DFT results

Formula; Symmetry; Case; Theory; Remark; Result
strontium tungstate; #36; (010) face, t_film = 14.5 Å; HSE06 hybrid DFT; -; theoretical E_g 3.79 eV
FrZnAs (francium zinc arsenide); #187; -; PET-MAD-S 1.6 (machine-learned potential); -; formation energy per atom -0.52 eV per atom
ordered Hf0.5Ti1.5Mn; #123; -; DFT (PBEsol); -; "density of electronic states g(E) within roughly 0.2 eV on either side of the Fermi level 1.190 states/eV per atom; G_H 39.71 GPa; Hill-averaged Young's modulus 109.5 GPa; C11 283.8 GPa; C12 94.54 GPa; C13 105.0 GPa"
La2FeSnO6 (lanthanum iron tin oxide); #148; (11-20) face, t_film = 5.8 Å; HSE06 hybrid DFT; not the ground state; ionization potential 4.82 eV
CoPd5; R32; -; PBEsol+DMFT; -; "maximum dynamically screened moment of a d shell in the paramagnetic state 1.932 μB; largest instantaneous d-electron local moment 2.054 μB"
MgNiP (magnesium nickel phosphide); #194; -; r2SCAN meta-GGA; -; density of electronic states g(E) within roughly 0.4 eV on either side of the Fermi level 0.460 states/eV per atom
Pt3Al; P4/mbm; Au substituting for Al, 1 in 8; HSE06 hybrid DFT; -; density of electronic states g(E) within roughly 0.4 eV on either side of the Fermi level 0.523 states/eV per atom
CaSb2F12; #5; -; DFT-LDA; -; m_e* 0.83 mₑ
Pd7SnP2Te2; I4/mmm; Cl substituting for Te, 1 in 4; MACE-MPA-0 (machine-learned potential); -; substitutional energy 0.26 eV
BaAg2BiAs; P4/nmm; Rb substituting for Ba, 1 in 8; TM; doubtful: it includes the strain energy of another functional's geometry; substitutional energy 1.80 eV
La3Cu; P4/mmm; (110) surface, 10.3 Å film; optB88-vdW; -; density of electronic states g(E) within roughly 0.2 eV on either side of the Fermi level 1.286 states/eV per atom
Co2AlSi (cobalt aluminum silicide); #123; -; DFT (PBEsol); -; bulk modulus K 211 GPa
Mg-Pt-Zn-In compound Mg2Pt2ZnIn; #115; -; PBEsol+SOC; doubtful: it includes the strain energy of another functional's geometry; energy relative to the composition-weighted average of MgPtIn and MgPtZn in their F-43m forms 22.11 meV per atom
Sr3Ta2TiO9 (strontium tantalum titanium oxide); #164; neutral oxygen monovacancy (next to 1 Ta and 1 Ti), 30-site supercell, all Δμ = 0 relative to the elemental phases; DFT (PBEsol); -; energy of formation 6.50 eV
Sr-Ru-Ga compound SrRu2Ga5; #12; -; GAM; -; cell volume per atom 18.8 A^3/atom
Nb4Cr4CN3; #38; -; DFT (PBEsol); -; density of electronic states g(E) within roughly 0.4 eV on either side of the Fermi level 0.431 states/eV per atom
La6ZrO12; R-3; neutral O vacancy (next to 1 Zr), 38-atom cell, from the pure elements; DFT (PBEsol); -; energy of formation -0.22 eV
2H-WSe2; P63/mmc; Mg substituting for W, 1 in 8; rev-vdW-DF2; doubtful; "total magnetic moment per cell 0.162 μB; largest on-site spin moment 0.018 μB"
Ca-Ni-In compound Ca3Ni8In; #160; nickel-site manganese (site 3 of 4), x_Mn = 12.5%; HISS; -; "density of electronic states g(E) within roughly 0.4 eV on either side of the Fermi level 0.253 states/eV per atom; near-E_F spin polarization 12.05 %; total magnetic moment per cell 8.279 μB; largest on-site spin moment 4.144 μB"
Hf-Fe-Pt-Al compound HfFePtAl; #216; neutral hafnium monovacancy, 32-site supercell, all Δμ = 0 relative to the elemental phases; rVV10; -; energy of formation 2.84 eV
Y-Cu-Ga-Al compound Y3CuGa2Al3; #157; -; HSE06 hybrid DFT; -; density of electronic states g(E) within roughly 0.4 eV on either side of the Fermi level 0.340 states/eV per atom
YPt2Ge; Pnma; -; r2SCAN meta-GGA; -; cell volume per atom 18.2 A^3/atom
LaIrAs2 (lanthanum iridium arsenide); -; slab model of the (11-20) surface, ca. 10 Å thick, in the ordered crystal's own setting, outermost La sites occupied by Y; r2SCAN meta-GGA; -; density of electronic states g(E) within roughly 0.2 eV on either side of the Fermi level 0.431 states/eV per atom
lautite (CuAsS); -; sulfur-site bromine, 1 out of 8; r2SCAN meta-GGA; -; "unit cell dimension a 11.54 Å; b lattice parameter 3.758 Å; c-axis lattice parameter 5.487 Å; ⟨d⟩ from the doped site to its 4 NNs 2.634 Å; relative change in volume per atom 2.923 %"
PtHg; P4/mmm; (110) surface, 4.2 Å film; r2SCAN meta-GGA; -; specific surface energy 0.94 J m-2
Ti5As2S; #55; (100) face, t_film = 10.2 Å; r2SCAN+rVV10; -; density of electronic states g(E) within roughly 0.2 eV on either side of the Fermi level 0.883 states/eV per atom
Y-Rh-Au-Ag compound YRhAuAg; #47; silver-site cadmium, 1 out of 8; DFT (PBEsol); -; density of electronic states g(E) within roughly 0.4 eV on either side of the Fermi level 0.302 states/eV per atom
CdAl4Sb4S; #160; (11-20) face, t_film = 8.7 Å; r2SCAN meta-GGA; -; ionization potential 5.28 eV
Sr2PdTeO6; #12; strontium-site sodium, 1 out of 6; B3LYP; -; theoretical HOMO-LUMO gap 0.000 eV
Y-Hf-Rh compound Y4HfRh5; #123; (110) face, t_film = 9.4 Å; DFT (PBEsol); -; work function Φ 3.68 eV
CaCu2O3 (calcium copper oxide); #59; (100) face, t_film = 6.1 Å; SG4; -; theoretical E_g 0.00 eV
La2CoNiO6 (lanthanum cobalt nickel oxide); #148; -; DFT (PBEsol); doubtful; near-E_F spin polarization -56.08 %